Computed values

When InGa5N6 [Cm, #8] ((001) plane strained biaxially by +0.5%) is calculated with GFN1-xTB (tight binding), the energy relative to the unstrained cell is 0.349 meV/atom and the mean in-plane stress, positive in tension is 0.803 GPa.
We ran DFT (LDA) on MnP-type PtGe ((001) plane strained biaxially by +2.25%) and found that its longest distance from Pt to its first shell of neighbours is 2.995 Å and its strain normal to the (001) plane is -2.462 %.
When CsRbAu2O4 [Amm2, #38] is calculated with MACE-MPA-0+D3(BJ) (machine-learned potential) (remark: doubtful: it relaxed to a cell whose proportions differ from the given one's by over 8%), the volume is 23.1 Å³ per atom.
When RuNiSi4 [P4/mmm] is calculated with DFT (LDA), the density of states within about 0.2 eV of the Fermi level is 0.334 states/eV per atom.
We ran DFT (PBEsol) on WMoN2 [P-3m1, #164] (-0.5% uniaxial deformation along [0001]) and found that its mean transverse strain is 0.146 %.
When Cs4CdNi3F12 [R-3m] (+3.6% biaxial strain in the (0001) plane, other dimensions held) is calculated with PET-OMat-S+D3(BJ) (machine-learned potential), the energy relative to the unstrained cell is 13.46 meV/atom and the mean in-plane stress, positive in tension is 3.232 GPa.
We ran PET-MAD-S 1.6 (machine-learned potential) on MoGa2B2 [Imm2, #44] and found that its lowest optical phonon at the zone centre (negative if imaginary) is 82.39 cm⁻¹.
When orthorhombic Ca3Mn2O7 [Cmc2_1, #36] (+1.5% uniaxial deformation along [001]) is calculated with DFT (PBEsol) (remark: doubtful), the hole mass (harmonic mean over directions) is 4.643 m_e.
When MgZnO2 [Pm, #6] ((010) plane strained biaxially by -1%) is calculated with DFT (PBEsol), the hole mass (harmonic mean over directions) is 0.930 m_e, the energy relative to the unstrained cell is 1.345 meV/atom and the mean in-plane stress, positive in tension is -1.623 GPa.
We ran rev-vdW-DF2 on C [R-3m, #166] (under biaxial strain of +2.4% in the (0001) plane, other dimensions fixed) and found that its mean distance to the nearest neighbour is 1.458 Å, its shortest distance from C to its first shell of neighbours is 1.458 Å and its longest distance from C to its first shell of neighbours is 1.458 Å.
We ran DFT (r2SCAN) on Ta2Cr3CN4 [P3m1, #156] and found that its density of states within about 0.2 eV of the Fermi level is 0.472 states/eV per atom, its spin polarisation near the Fermi level is 67.07 % and its largest spin moment on one atom is 0.967 μB.
When PbMgSeTe [P3m1, #156] (under an applied pressure of 4.5 GPa) is calculated with GW (G0W0 from PBE), the theoretical smallest direct gap is 1.416 eV.
We ran DFT (LDA) on a sheet of InCl and found that its theoretical smallest direct gap is 2.720 eV.
We ran DFT (r2SCAN) on a two-dimensional (2D) nanosheet of MoSTe (remark: doubtful) and found that its ionization potential is 4.51 eV.
We ran DFT (r2SCAN) on Sr2BiNbO6 [Amm2, #38] and found that its theoretical smallest direct gap is 3.836 eV.
When BaCdF2Cl2 [R-3m] is calculated with PET-OMAD-S+D3(BJ) (machine-learned potential), the volume is 22.9 Å³ per atom.
When PtCu [P4/mmm, #123] (under an applied pressure of 9 GPa) is calculated with MEAM (force field) (remark: without LO-TO splitting), the highest zone-center phonon frequency is 216 cm⁻¹.
When ZrTi5C2N2 [C2, #5] is calculated with DFT (PBEsol), the formation energy is -1.17 eV per atom.
We ran DFT (PBEsol) on TiSi2O6 [C222, #21] and found that its lattice constant a is 5.175 Å, its lattice constant b is 9.455 Å, its lattice constant c is 5.842 Å, its density is 2.324 g/cm³, its mean distance to the nearest neighbour is 1.650 Å and its shortest distance from O to its first shell of neighbours is 1.627 Å.
We ran DFT (PBEsol) on IrNiSi2 [Pmn2_1, #31] (sheared by +2.25% between the [100] and [001] axes) and found that its density of states within about 0.2 eV of the Fermi level is 0.175 states/eV per atom, its energy relative to the unstrained cell is 2.467 meV/atom and its shear stress is 2.667 GPa.
We ran DFT (PBE) on HfZr2TaSi4 [Pmmm, #47] (under an applied pressure of 3 GPa) and found that its theoretical band gap is 0.00 eV.
When Pt2GeSi [Pmc21] (-2% biaxial strain in the (001) plane) is calculated with PET-OMat-S (machine-learned potential), the energy relative to the unstrained cell is 6.825 meV/atom and the mean in-plane stress, positive in tension is -3.563 GPa.
We ran DFT (PBEsol) on Al4PAs3 [Pmm2, #25] and found that its volume is 22.3 Å³ per atom.
We ran rev-vdW-DF2 on HfZrN2 [C2] and found that its density of states within about 0.4 eV of the Fermi level is 0.313 states/eV per atom.